Task: estimate the DFT-r2SCAN result for one impact of a neutral 25 eV Kr atom on bare Si(100), with buckled dimers (p(2×2)) (incident along the normal, aimed at a point 0.1 Å from the highest Si atom, on a line that passes 0.10 Å from Si at the top and 1.82 Å from Si 1.4 Å below the top, slab at 0 K) (remark: not checked against measurements; not converged with the k-mesh; one trajectory, not a mean).
Answer: lasting energy change (of the relaxed slab and whatever left it, at rest, over the untouched slab and the free projectile) 3.80 eV